Computed values

1. hydroxylated ZrO2(-111) in the monoclinic phase, with 4.5 bridging OH/nm², reaction O-H* + Ru(tmm)(CO)3 → O-Ru(CO)3(tmm·H)* (Ru(tmm)(CO)3 = tricarbonyl(trimethylenemethane)ruthenium) at a full inhibitor layer of (dimethylamino)trimethylsilane (bound by SiMe3(NMe2) + H* → SiC3H9* + C2H7N; 3.0 per nm²), less one molecule per cell,, 1.33 nm² supercell, gas pressure 10 Pa: transition-state theory on ωB97M-V//r2SCAN+rVV10 (remark: not checked against measurements; the product can fall back, so it assumes a further step that takes 1 s; with estimated vibrations) log10 of the site-normalised net rate (s⁻¹) at 150 °C, parallel reactions not considered -12.9, log10 of the site-normalised net rate (s⁻¹) at 250 °C, parallel reactions not considered -13.0, log10 of the site-normalised net rate (s⁻¹) at 350 °C, parallel reactions not considered -13.1
2. two-layer vdW heterostructure stacked AbA BaB with WSe2 beneath H-MoSTe (S-Mo-Te from the bottom), registry given bottom first, anions in caps, strained to a shared lattice constant a: rev-vdW-DF2 (remark: not checked against measurements; sensitive to the choice of valence shells) vertical separation between the closest atomic planes of neighboring layers 3.081 Å